Calculated properties

crystal, space group, system, theory, remark, result
LuTaO4, P-4m2, at 12 GPa, GGA-PBEsol, doubtful, lattice constant c 5.095 Å; mean distance to the nearest neighbour 2.061 Å; longest distance from O to its first shell of neighbours 2.484 Å
orthorhombic NaLiCo2O4, Pmm2, -, PET-OMAD-S (machine-learned potential), -, volume 9.5 Å³ per atom